Simulation summary

In2Sn(001) surface (space group C2/m, no. 12), 19.5 Å thick
functional: r²SCAN
workfunction: 4.06 eV

TiPd5Cu2(100) surface (space group I4/mmm, no. 139), 5.9 Å thick
functional: HSE
workfunction: 4.61 eV

Lu2Cu2In(100) surface (space group P4/mbm, no. 127), 7.2 Å thick
functional: GGA-PBEsol
workfunction: 3.46 eV

ZrCuGa (space group P-6m2), (11-20) surface, 10.4 Å film
functional: HSE
workfunction: 4.23 eV

AlCu(010) surface (space group P21/m, no. 11), 11.9 Å thick
functional: GGA-PBEsol
workfunction: 4.74 eV

PdAuSnBi(11-20) surface (space group P3m1, no. 156), 4.3 Å thick
functional: BLYP
workfunction: 3.54 eV

ScHf2Si2(100) surface (space group P4/mbm, no. 127), 10.5 Å thick
functional: r2SCAN+SOC
workfunction: 3.70 eV

Ta3GeSi5, film, in (001) orientation,, ~13 Å thick ({0001} of the parent hexagonal lattice), outermost Si replaced by Ga
functional: GGA-PBEsol
workfunction: 4.12 eV

MgYPd(10-10) surface (space group P-62m, no. 189), 19.2 Å thick
functional: HSE
workfunction: 3.03 eV

Ca3Ga2Ge2(010) surface (space group Immm, no. 71), 4.4 Å thick
functional: GGA-PBEsol
workfunction: 3.02 eV

CaIn2Ir4Sn4, film, in (001) orientation,, ~14 Å thick, indexed on the ordered crystal's axes
functional: HSE
workfunction: 4.78 eV

Au5Ga2Ge2(110) surface (space group C2/m, no. 12), 10.5 Å thick
functional: GGA-PBEsol
workfunction: 4.59 eV

Ti2MoAu (space group Fm-3m), (110) surface, 4.5 Å film
functional: HSE
workfunction: 4.39 eV

Cr2Pd2C(10-11) surface (space group R-3m, no. 166), 9.6 Å thick
functional: GGA-PBEsol
workfunction: 4.58 eV

NiV2Se6 (space group C2/m, no. 12), 2D form, thickness 1 layer
functional: r2SCAN+D3(BJ)
workfunction: 5.30 eV

CaAuZn3, (100) film, about 8 Å thick
functional: r²SCAN
workfunction: 3.58 eV